DFT results

| formula | space group | system | method | remark | result |
|---|---|---|---|---|---|
| hexagonal ruthenium | P63/mmc, No. 194 | F interstitial at the (0001) I2 stacking fault | r²SCAN | not checked against measurements | segregation energy at the lowest-energy site in the fault (negative = bound) -1.762 eV |
| dehydrated amorphous SiO2 with strained, exposed Si sites and 1.4 free OH/nm² | - | C atom (in CH3; bonded to 3 H, and to Si of the surface) of reacted InMe3 (split into C2H6In (on O) and CH3 (on Si)), coverage 0.69 per nm² | r2SCAN ΔSCF on r2SCAN+rVV10 geometries | its lab check passed, but had no case like this; one small patch, and a learned potential made the glass; the surface is metastable, as it has a lower form; other products may be lower | EB(C 1s) (adsorbate-free surface E_vac = 0, calibrated to one experimental line) 290.61 eV |
| F interstitial in low-density amorphous InGaZnO4 (5.24 g/cm³) | - | at a site where it rests at charge -1 as a fluoride ion, with F bonded to Zn at 2.13 Å, Zn at 2.17 Å, In at 2.28 Å, Fermi level at the conduction band minimum, against ½F2 | HISS | a learned potential made the glass; not checked against measurements; one site in one model | defect formation energy, q = -1 -3.73 eV |
| HfO2 | Pca21 | Ti migration by the interstitial mechanism, path: the lowest for long-range travel along one line, charge +4 | r²SCAN | not checked against measurements | activation energy for migration under hydrostatic strain, volume change -1.5% 2.562 eV; activation energy for migration under hydrostatic strain, volume change +1.5% 2.711 eV; migration energy at +2% biaxial strain in the (001) plane 2.878 eV; hopping barrier at ε = -1% under uniaxial stress σ ∥ [100] 2.576 eV; hopping barrier at ε = +1% under uniaxial stress σ ∥ [100] 2.717 eV |